First-principles data

With r2SCAN meta-GGA, we obtain for SnBiSr₂O₆ in P2₁/c a spin polarisation of the current, negative for the minority spin of 0.00 %, a lowest plasma frequency of any direction of 2.01 eV, a highest plasma frequency of any direction of 2.45 eV, a resistivity times mean free path of 39.0 10⁻¹⁶ Ω m², a resistivity times mean free path, along the best axis of 32.2 10⁻¹⁶ Ω m² and a resistivity times mean free path, along the worst axis of 47.4 10⁻¹⁶ Ω m².
Calculations on Mn6Ti5Ge7O30 in P-1 with r2SCAN+U yield a volume of 11 Å³ per atom.
Calculations on the (100) surface plane of L10 GaMn with r2SCAN meta-GGA yield a work function of 4.0 eV.
With HSE06 hybrid DFT, we obtain for P₄S₆ in F4̄3m a least vertical distance from the electrons' band to the next, near its edge, in HSE06, up to 5 eV of 0.08 eV.